DFT results

A (100) film of HfZrSi2 (about 11 Å thick (on the ordered crystal's own axes)) was studied in DFT (PBEsol), where its DOS within ~0.2 eV of EF equals 0.503 states/eV per atom.
The (11-20) surface of hexagonal MnCoGe in P63/mmc (8.2 Å film) was studied in DFT (PBEsol), where its DOS within ~0.2 eV of EF equals 0.870 states/eV per atom, its spin polarisation near the Fermi level equals -15.27 % and its maximum spin magnetic moment on a single atom equals 3.176 μ_B.
the MnP-type nickel monogermanide(100) surface (7.9 Å thick layer) was studied in DFT (PBEsol), where its DOS within ~0.2 eV of EF equals 0.559 states/eV per atom.
Within DFT (PBEsol), the orthorhombic ScTaAl₂(100) surface in No. 31 (7.6 Å thick layer) is found to have a DOS within ~0.2 eV of EF of 0.843 states/eV per atom.